1. TiIn2 (010) (Cmmm), 13.1 Å thin film: DFT (r2SCAN) electronic DOS in a window of about ±0.2 eV centered on the Fermi energy 0.461 states/eV per atom
2. InGaTe, (11-20)-oriented film, thickness: approx. 8 Å: v2-sregTM electronic DOS in a window of about ±0.2 eV centered on the Fermi energy 0.296 states/eV per atom
3. Fe2Pt2Ni3 (C2/m): DFT (r2SCAN) electronic DOS in a window of about ±0.2 eV centered on the Fermi energy 0.823 states/eV per atom, near-EF spin polarization -66.30 %, largest single-site spin moment (m_max) 3.101 μB
4. Ti2TaNbN4 (100) (I4/mmm), 4.3 Å thin film: hybrid DFT (HSE06) electronic DOS in a window of about ±0.2 eV centered on the Fermi energy 0.437 states/eV per atom
5. Ba5Sr4Mg (101) (P4/mmm), 8.6 Å thin film: BEEF-vdW electronic DOS in a window of about ±0.2 eV centered on the Fermi energy 1.578 states/eV per atom
6. FeZn (110) (P4/mmm), 7.1 Å thin film: DFT (r2SCAN) electronic DOS in a window of about ±0.2 eV centered on the Fermi energy 0.633 states/eV per atom, near-EF spin polarization -45.01 %, largest single-site spin moment (m_max) 2.945 μB
7. Sc3Ir2In3 (10-10) (P-62m), 6.4 Å thin film: r²SCAN+D3(BJ)-ATM+SOC electronic DOS in a window of about ±0.2 eV centered on the Fermi energy 0.755 states/eV per atom
8. TaCu (P4/nmm), (101) surface, 10.4 Å film: DFT (PBEsol) electronic DOS in a window of about ±0.2 eV centered on the Fermi energy 0.790 states/eV per atom